Simulation summary

Al<sub>2</sub>Se<sub>3</sub> (Cc), (0 1 0) surface plane, 6.7-Å-thick slab by r²SCAN → ionisation energy 6.16 eV
NbW<sub>2</sub>CN<sub>2</sub> (P-6m2), (11-20) surface plane, 5.8-Å-thick slab by LDA → D(E) averaged from about 0.2 eV below to about 0.2 eV above E<sub>F</sub> 0.492 states/eV per atom